First-principles data

- YCl3 (C2/m): r²SCAN+D3(BJ) (remark: doubtful) electron effective mass 1.22 m_e
- Bi$_2$GaSbS$_6$, 2D slab: LDA (remark: doubtful) ionization potential 5.99 eV
- MgZn$_2$Se$_3$ (Imm2), (010) surface plane, 12.2 Å film: TPSS computed smallest direct gap 2.219 eV
- anti-ThCr2Si2-type La$_2$BiO$_2$: r2SCAN density of states within about 0.4 eV of the Fermi level 0.157 states/eV per atom
- In3Ga2P3As2 (R3m), (11-20) surface, 6.1 Å film: PBEsol electron affinity 4.74 eV
- Sc$_4$SeTe$_5$ (Cm): rev-vdW-DF2 mean spacing of the layers 9.915 Å
- TlSe-type TlInSe$_2$: HSE06@PBE computed band gap 1.14 eV [measured: band gap 1.1 eV]
- WSeS (P-6m2), neutral W vacancy (next to 6 Se), 24-atom cell, from the pure elements: MACE-MPA-0+D3(BJ) (machine-learned potential) formation energy 3.27 eV
- IrPd (P4/mmm): PBE density 16.76 g/cm³, mean distance to the nearest neighbour 2.748 Å, mean distance from Pd to its 12 nearest neighbours 2.756 Å, mean distance from Ir to its 12 nearest neighbours 2.756 Å
- Hf$_2$ZrTi$_2$N$_5$ (R-3m): PET-OMat-S (machine-learned potential) formation energy -1.77 eV/atom
- GaBAsSb (R3m): PET-MAD-S 1.6 (machine-learned potential) (remark: without LO-TO splitting) highest zone-center phonon 615 cm-1
- Ti$_6$C$_5$N (C2/m): LDA formation energy -1.17 eV/atom
- 6H-ZnS, P substituting for S (site 3 of 3), 16.7% P: r2SCAN lattice constant a 3.780 Å, lattice constant c 18.98 Å, mean distance from the doped site to its 4 nearest neighbours 2.370 Å, change in volume per atom 0.106 %
- Al2InB3N6 (Cm): PBE (remark: doubtful: it includes the strain energy of another functional's geometry) formation energy -0.69 eV/atom
- L10 MnGa (P4/mmm), (110) surface, 15.3 Å film: PBEsol (remark: doubtful: it includes the strain energy of another functional's geometry) surface energy 1.77 J/m2
- BiSb3Se2S4 (Cm): PET-OMAD-S+D3(BJ) (machine-learned potential) volume 23.6 Å³/atom
- Ru2B3 (P63/mmc): PBE+D2 density of states within about 0.4 eV of the Fermi level 0.217 states/eV per atom
- Ga4Se3S (P3m1), neutral Se vacancy (site 3 of 3), 32-atom cell: PBE+D3(BJ) mean outward shift of the defect site's first shell of neighbours -0.228 Å, largest shift of a host atom 0.234 Å
- Te (Pm-3m), (001) surface plane, 12.8 Å film: PBEsol computed band gap 0.00 eV [measured: bulk Te (trigonal): band gap 0.33 eV (300 K, direct)]
- CdGeI$_4$ (Pm), 2D slab, 3 layers: LDA electron affinity 4.32 eV
- B2 AlIr (Pm-3m), neutral Ir vacancy, 32-atom cell: r2SCAN (remark: doubtful) density of states within about 0.4 eV of the Fermi level 0.182 states/eV per atom
- Mo$_2$S$_3$Se (P2$_1$/m): rev-vdW-DF2 computed smallest direct gap 1.329 eV
- Ti2HgSn (Pmmm), (110) surface, 9.7 Å film: PBEsol density of states within about 0.2 eV of the Fermi level 1.099 states/eV per atom
- HfWTi2O8 (Pmm2): PBEsol density of states within about 0.4 eV of the Fermi level 0.139 states/eV per atom